DFT results

Crystal; Space group; System; Method; Remark; Result
Fe2PdNi6; -; (001) film, about 7 Å thick (on the ordered crystal's own axes); PBEsol; -; vacuum work function 4.57 eV
Ta₃Mo₈; C2/m; (001) facet, 11.9 Å thick layer; SG4; -; computed bandgap 0.00 eV
Fe₃CoPt₄Ni₆; Pm; -; HSE06; doubtful: it includes the strain energy of another functional's geometry; formation energy referenced to the R3̄m phases of Co₂Pt₂Ni₃ and Fe₂Pt₂Ni₃ -42.91 meV atom⁻¹
Au₂Ag₅Zn₄; C2/m; Ga_{Zn} (next to 7 Ag, 2 Au and 3 Zn), 1 of 12 replaced; r2SCAN; -; electronic density of states near the Fermi level (within about 0.4 eV) 0.223 states/eV per atom
ScHf2B6; P-31m; W substituting for Hf, 1 in 12; PBEsol; doubtful; "reflectivity R(λ = 589 nm) 47.95 %; k at 589 nm 2.443"
TlCrC₂O₆; R3̄; neutral Crᵢ, 30-atom supercell; r2SCAN; -; maximum host-atom displacement Δr_max 0.911 Å
Sr₂AgAuO₄; C2/m; Ca_{Sr}, 1 of 6 replaced; vdW-DF3-opt2; doubtful: it includes the strain energy of another functional's geometry; substitution energy E_sub -0.15 eV
NaLiN6; P2/m; -; r2SCAN; -; "directionally averaged hole effective mass (harmonic mean) 2.010 m_e; formation energy referenced to the C2/m phases of LiN₃ and NaN₃ 13.68 meV atom⁻¹"
NiSe (nickel selenide); R3̄m; nanosheet, layer count 1; r2SCAN; -; electronic density of states near the Fermi level (within about 0.2 eV) 0.765 states/eV per atom
WPd₂Ag; P4/mmm; -; HSE06; -; "electronic density of states near the Fermi level (within about 0.4 eV) 0.416 states/eV per atom; VRH shear modulus G 71.26 GPa; E_Hill 188.1 GPa; c11 343.6 GPa; c12 78.81 GPa; c13 129.9 GPa"
Co₇Ga₃; C2/m; (110) facet, 7.6 Å thick layer; optB86b-vdW; -; vacuum work function 4.76 eV
Ba2HgSb2; Cmc21; (100) surface, 9.7 Å film; HSEsol; -; ionization potential (IP) 4.03 eV